First-principles data

Crystal  Space group  Case  Theory  Remark  Result  experiment
(100) ordered In0.8Ga0.2As surface  Imm2, No. 44  film 8.6 angstroms in thickness  PBEsol+D3  -  electron affinity χ 4.0 eV  -
Ga2SiO5  Pnma  -  HSE06@PBE  -  theoretical largest spacing between adjacent energy levels near the Fermi level 4.943 eV; theoretical ε(lowest unoccupied) − ε(highest occupied) 4.943 eV  -
(110) half-Heusler TaFeSb surface  -  film 8.3 angstroms in thickness  DFT (PBEsol)  -  E_surf 2.3 J/m^2  -
indium(II) telluride  P63/mmc, No. 194  2D sheet, N = 2 layers  PW91  -  electron affinity χ 4.1 eV  -
HfSTe  -  vanadium on the hafnium site in a sheet, doped with 14.3% vanadium, biaxially strained in-plane by +2%  HSEsol  doubtful: the k-mesh, or the interpolation on it, may be too coarse  IP 5.4 eV  -
(010) TiW surface  Cmmm, No. 65  film 9.0 angstroms in thickness  r2SCAN+rVV10  -  workfunction 4.9 eV  -
HfO2  Pca21  (100) surface, 7.8 Å film  HSE06@PBE  -  IP 8.4 eV  -
diantimony trisulfide  P-3m1, No. 164  2D sheet, N = 2 layers  PBE+D3(BJ)  -  m_e* 0.16 m₀  -
YAuO2  P63/mmc, No. 194  F_O defect, doped at 1 in 16, biaxially strained by -1.5% in the (0001) plane  DFT (PBE)  -  total magnetic moment per cell 0.961 μB; maximum local spin moment 0.322 μB  -
zirconium disilicide  -  thin (001)-oriented layer, thickness ≈ 9 Å, Ti substituted for the outermost Zr  DFT (PBE)  -  ⟨d_NN⟩ 2.514 Å; out-of-plane distance between the outermost atoms 7.636 Å; nearest-neighbour separation between a substitutional atom and the host film 2.567 Å  -
In3AlGa2S3Se3  Cm, No. 8  -  PET-MAD-S 1.6+D3(BJ) (machine-learned potential)  -  ΔH_f -0.7 eV per atom  -
EuIn2As2  P63/mmc, No. 194  In_i⁰ defect, 30-atom host supercell  DFT (PBEsol)  -  largest displacement of a host atom 1.870 Å  -
CaMg2Bi2  -  thin (11-20)-oriented layer, ≈10-Å-thick layer  hybrid DFT (HSE06)  -  electron affinity χ 3.3 eV  -
(001) rocksalt thallium monobromide surface  Fm-3m, No. 225  film 10.2 angstroms in thickness  optB88-vdW  -  theoretical VBM–CBM gap 2.6 eV  bulk TlBr (Pm-3m): band gap 2.7 eV
(11-20) ordered Cd0.5Zn0.5O surface  R3m, No. 160  film 6.9 angstroms in thickness  DFT (r2SCAN)  -  theoretical VBM–CBM gap 1.2 eV  -
CaF2-type nickel disilicide  -  Co_Ni defect, 1 out of 8  DFT (r2SCAN)  -  density of states N(E) averaged over approximately E_F ± 0.4 eV 0.213 states/eV per atom  -